When MgZnSi2P4 (P21, No. 4) is calculated with DFT (PBE), the mean distance from P to its 2 nearest neighbours is 2.270 Å.